DFT (r2SCAN) predicts that CaCuIn (101̄0) (space group No. 189) (19.1 Å film) has a vacuum work function of 2.84 eV.

DFT (r2SCAN) predicts that Zr on the W site (ZrW) (next to 4 Ag, 4 Al and 4 Cu) in W₂Ag₂CuAl₃ (space group No. 99) (1 in 8) has a substitution energy E_sub of -1.57 eV.

DFT (PBEsol) gives Al₄Se₃S₂ (space group No. 12) a cell volume per atom of 19.3 A^3/atom.

PBEsol+DMFT gives VFe₅S₈ (space group No. 6) a largest long-lived d-shell local moment in the paramagnetic state of 0.607 μB, a largest instantaneous d-electron local moment of 1.854 μB and a quasiparticle mass renormalization of 1.573.

hybrid DFT (HSE06) predicts that LaCrAs₂ (112̄0) (space group No. 166) (4.0 Å film) has a vacuum work function of 3.80 eV.

MACE-MPA-0 (machine-learned potential) predicts that Ta₂MoCo (space group No. 123) has an E_form of -0.15 eV atom⁻¹.

MACE-MPA-0 (machine-learned potential) predicts that Mo on the Ni site (MoNi) in HfNi₂Si₂ (space group No. 139) (1 in 10) has a substitution energy E_sub of 1.72 eV.

optPBE-vdW gives NbSn₂ (space group No. 140) (remark: doubtful: it includes the strain energy of another functional's geometry) an E_form of -0.06 eV atom⁻¹.

PBEsol+DMFT gives Mn substituting for Cr in Ti2Cr2AlC3 (space group P63/mmc) (25% Mn) a largest long-lived d-shell local moment in the paramagnetic state of 1.563 μB and a largest instantaneous d-electron local moment of 2.373 μB.

MACE-MPA-0 (machine-learned potential) predicts that SrSn2Te3 (space group Immm) has a lowest zone-centre optic mode frequency (negative when imaginary) of -44.61 cm⁻¹.

HSE06+D3 gives a 2D form of C₃N₂H₄I (space group No. 12) (2 layers) a computed bandgap of 3.70 eV.

hybrid DFT (HSE06) gives a (110) film of Sn3AsTe2 (about 12 Å thick (on the ordered crystal's own axes), with Ti for the outermost Sn) (remark: doubtful) a D(E) averaged from about 0.2 eV below to about 0.2 eV above E_F of 0.204 states/eV per atom.

DFT (r2SCAN) predicts that C40 vanadium disilicide (112̄0) (7.6 Å film) has an avg. NN distance r_NN of 2.448 angstrom, a height difference between the highest and lowest nuclei in the film of 6.757 angstrom and a shortest nearest-neighbor distance of 2.396 angstrom.

DFT (PBEsol) gives OsRu₈As₆ (space group No. 148) a computed bandgap of 0.00 eV.

r2SCAN+rVV10 gives Ti4Nb2Ni9 (space group Cm) a cell volume per atom of 12.7 A^3/atom.

HSE06+D3 gives a 2D form of 4H-cadmium bromide (4 layers) a cleavage energy of 0.15 J m⁻².

DFT (PBEsol) gives cesium copper tribromide (100) (space group No. 139) (3.7 Å film) a vacuum work function of 5.63 eV.

rev-vdW-DF2 predicts that Ti₂NbRu₆Al₃ (101̄0) (space group No. 164) (11.1 Å film) (remark: doubtful: it includes the strain energy of another functional's geometry) has a surface energy γ of 2.82 J m⁻².

DFT (LDA) gives a neutral Zr antisite on the vanadium site (Zr_V) (next to 8 Si, 2 Ti and 2 V) in ordered Zr₀.₅Ti₁.₅VSi₃ (space group No. 6) (24-atom cell, from the pure elements) (remark: doubtful: it includes the strain energy of another functional's geometry) an E_f of -0.19 eV.

DFT (PBEsol) gives PtAu₅Ag₄ (101) (space group No. 123) (11.3 Å film) a surface energy γ of 1.33 J m⁻².

r2SCAN+SOC gives a neutral Rh vacancy (4-fold site) in SrRh6SbAs3 (space group P-6m2) (33-atom cell, from the pure elements) (remark: doubtful: it includes the strain energy of another functional's geometry) an E_f of 0.61 eV.

DFT (PBEsol) gives Mg3SSe2 (space group Cc) a bulk modulus B_0 of 51 GPa.

rVV10 predicts that a neutral vacant Se site (VSe) in CdHg₂S₂Se (space group No. 5) (24-atom cell, from the pure elements) has an E_f of 1.14 eV.

DFT (PBEsol) gives A15 V₃Au (space group No. 223) a D(E) averaged from about 0.4 eV below to about 0.4 eV above E_F of 1.411 states/eV per atom.